{"compound": "B2NP", "space_group": "I-42d, tetragonal", "system": "at 3 GPa", "method": "DFT-r2SCAN", "calculated band gap [eV]": 2.7}
{"compound": "Mo6AlGe", "space_group": "Pm-3, cubic", "method": "DFT-PBEsol", "density of states within about 0.4 eV of the Fermi level [states/eV per atom]": 0.460, "shear modulus (Hill average) [GPa]": 132.2, "Young's modulus (Hill average) [GPa]": 337.0, "highest zone-centre vibration of the computed cell [cm⁻¹]": 353.1, "Poisson's ratio (Hill average)": 0.275, "longitudinal speed of sound in a polycrystal [km/s]": 6.704}
{"compound": "YTi2N3", "space_group": "I4/mmm, tetragonal", "method": "DFT-PBEsol", "volume [Å³/atom]": 11}
{"compound": "Fr2KH3", "space_group": "I4/mmm, tetragonal", "method": "TASK", "mean electron mass [m_e]": 0.53}
{"compound": "ZrRhPdAu", "space_group": "Pmmm, orthorhombic", "system": "+1.6% axial strain in the [010] direction", "method": "DFT (LDA)", "volume [Å³/atom]": 16}
{"compound": "Ga2Si2O7", "space_group": "Fd-3m, cubic", "system": "using the In2Si2O7 cell parameters", "method": "MACE-MPA-0 (machine-learned potential)", "remark": "without LO-TO splitting", "top optical phonon [cm-1]": 766}
{"compound": "BaSI", "space_group": "Immm, orthorhombic", "method": "GLLB-SC", "hole mass (harmonic mean over directions) [m_e]": 3.796}
{"compound": "TaNiCo2Cu2", "space_group": "Imm2", "method": "EAM (force field)", "highest zone-centre vibration of the computed cell [cm⁻¹]": 444.8, "energy of mixing from TaNiCu4 and TaNiCo4 in the F-43m structure [meV/atom]": 9.820}